alpha-copper indium selenide by MACE-MPA-0+D3(BJ) (machine-learned potential) -> lowest zone-centre optic mode frequency (negative when imaginary) 52.28 1/cm
monoclinic GeSi₅ (P2/m) by LDA -> lowest zone-centre optic mode frequency (negative when imaginary) 81.00 1/cm